Computed values

Formula & Space group & Theory & Remark & Result & experimental value \\
\hline
zircon-type LuVO$_{4}$ & I4$_{1}$/amd & vdW-DF-cx & - & calculated E$_{g}$^dir 2.923 eV & band gap = 3.8 eV (single crystal) \\
Sr$_{2}$PdGa$_{3}$ & Pmm2 & SCAN & doubtful: it includes the strain energy of another functional's geometry & heat of formation -0.65 eV/atom & - \\
MgHfRhGa & F$\bar{4}$3m & r²SCAN & - & heat of formation -0.56 eV/atom & - \\
MgZn$_{2}$SSe$_{2}$ & P3m1 & PET-OMat-S (machine-learned potential) & - & mean atomic volume 19.1 Å^3/atom & - \\